{"compound": "P1 Sc1 Y1", "space_group": "No. 139", "method": "r2SCAN", "mean density of states in a window of roughly ±0.4 eV centred on EF [states/eV per atom]": 1.020}
{"compound": "Y6CN2O3", "space_group": "C2/m", "method": "BEEF-vdW", "mean density of states in a window of roughly ±0.4 eV centred on EF [states/eV per atom]": 0.211, "ΔH_mix relative to Y2NO (R-3m) and Y2CO (R-3m) [meV/atom]": -30.07}
{"compound": "S8 Ti1 W1 Zr2", "space_group": "No. 12", "method": "r2SCAN", "mean density of states in a window of roughly ±0.4 eV centred on EF [states/eV per atom]": 0.376, "highest Γ-point phonon frequency of the simulation cell [cm^-1]": 357.0}
{"compound": "Cd2 Pd6 V3 Zn1", "space_group": "No. 65", "method": "PBEsol", "mean density of states in a window of roughly ±0.4 eV centred on EF [states/eV per atom]": 0.712, "maximum spin magnetic moment on a single atom [Bohr magnetons]": 0.178, "ΔH_mix relative to VPd2Zn (P4/mmm) and VPd2Cd (P4/mmm) [meV/atom]": 11.26}
{"compound": "Cu2 Hg1 S2 Sn1 Te2", "space_group": "No. 42", "method": "LDA", "mean density of states in a window of roughly ±0.4 eV centred on EF [states/eV per atom]": 0.214}
{"compound": "aluminum diboride", "space_group": "No. 191", "method": "HSE03", "mean density of states in a window of roughly ±0.4 eV centred on EF [states/eV per atom]": 0.111}
{"compound": "Fe5 Pd1 Pt2", "space_group": "No. 139", "method": "PBEsol", "mean density of states in a window of roughly ±0.4 eV centred on EF [states/eV per atom]": 0.972, "spin polarisation of the electronic states near the Fermi level [%]": -37.89, "polycrystalline shear modulus in the Voigt-Reuss-Hill approximation [GPa]": 80.77, "Young's modulus (Voigt–Reuss–Hill average) [GPa]": 213.1, "highest Γ-point phonon frequency of the simulation cell [cm^-1]": 274.4, "maximum spin magnetic moment on a single atom [Bohr magnetons]": 2.785}
{"compound": "Fe2 Hf1 Sn1", "space_group": "No. 225", "method": "PBEsol", "mean density of states in a window of roughly ±0.4 eV centred on EF [states/eV per atom]": 0.536, "highest Γ-point phonon frequency of the simulation cell [cm^-1]": 258.0}